First-principles data

hybrid DFT (HSE06) run on substitutional C on the Si site near the SiO2/4H-SiC(1-100) interface, depth 1.3 Å on the 4H-SiC side of interface 2, 3C+1O coordination (remark: one site in one model; one charge is only metastable; includes a wider rearrangement of the stack; its rebonding leaves an atom further out short of a bond; this method missed its lab check; includes rebonding) finished: optical transition level for charge +2 → +1 above E_V of 4H-SiC = 1.47 eV, relaxation energy after the vertical transition from charge +2 to +1 = 2.51 eV, mass-weighted atomic displacement on charge capture or emission, ΔQ (+2/+1) = 7.2 amu^½ Å
hybrid DFT (HSE06) run on interstitial C atom close to the interface between Al2O3 and 4H-SiC(0001), 3.1 Å deep in amorphous Al2O3, counted from interface 1 (Si face (0001) of 4H-SiC), coordinated by 1 Al and 2 O at charge +2, by 4 Al at charge -4 (remark: one site in one model; a metastable level; includes a wider rearrangement of the stack; the defect moves or rebonds away from this site; its depth differs with its charge; this method missed its lab check; includes rebonding) finished: optical transition level for charge -3 → -2 above E_V of 4H-SiC = -0.06 eV, relaxation energy after the vertical transition from charge -3 to -2 = 1.36 eV, mass-weighted atomic displacement on charge capture or emission, ΔQ (-2/-3) = 7.2 amu^½ Å